First-principles data

When GeTi3O8 (R3m) (+3.6% biaxial strain in the (0001) plane) is calculated with LDA, the E(ε) − E(0) is 22.28 meV atom⁻¹ and the average in-plane normal stress (+ tensile, − compressive) is 4.502 GPa. We ran PBEsol on ordered In₀.₁₂₅Ga₀.₇₅Al₀.₁₂₅N (Cm, monoclinic) (uniaxially strained by +1.5% along [100]) and found that its first-shell Ga bond distance (max.) is 2.013 Å and its avg. transverse strain εT is -0.338 %.